First-principles data

compound & symmetry & system & functional & D(E) averaged from about 0.4 eV below to about 0.4 eV above E$_F$ [states/eV per atom] \\
\hline
tetragonal BaFe2As2 & I4/mmm & Co substituting for Fe, 10% Co & AM05 & 0.790 \\